DFT results

Gd3Pd3Cd2Sn in Amm2
functional: HSE06 hybrid DFT
DOS within ~0.4 eV of E_F: 0.498 states/eV per atom
near-E_F spin polarization: 11.57 %
maximum local spin moment: 7.225 μB
enthalpy of mixing ΔH_mix from the P-62m end members GdPdSn and GdPdCd: 8.005 meV per atom

Co4PtNi3 in No. 51
functional: DFT (PBEsol)
DOS within ~0.4 eV of E_F: 1.139 states/eV per atom
near-E_F spin polarization: -67.29 %
maximum local spin moment: 1.754 μB

Cu3SbSe4 in No. 121, Sn replacing Cu (Sn_Cu) (site 2 of 2), site fraction 1/12
functional: WC
DOS within ~0.4 eV of E_F: 0.434 states/eV per atom

TaRu2 in No. 227
functional: DFT (PBEsol)
DOS within ~0.4 eV of E_F: 1.141 states/eV per atom

Co3Ga2Al in No. 123
functional: DFT (PBEsol)
DOS within ~0.4 eV of E_F: 0.584 states/eV per atom

V12Al3Ge in No. 47, neutral vanadium on the Al site (site 2 of 2), supercell size: 32 atoms
functional: HISS
DOS within ~0.4 eV of E_F: 0.805 states/eV per atom

MnB2 (manganese diboride) in No. 191, Br replacing B (Br_B), site fraction 1/16
functional: DFT-LDA
DOS within ~0.4 eV of E_F: 0.488 states/eV per atom
near-E_F spin polarization: -11.80 %
total spin moment m_s of the cell: 2.514 μB
maximum local spin moment: 2.607 μB

Sc5As3 in No. 193, neutral As vacancy defect (Vac_As), supercell size: 32 atoms
functional: DFT (PBEsol)
DOS within ~0.4 eV of E_F: 0.858 states/eV per atom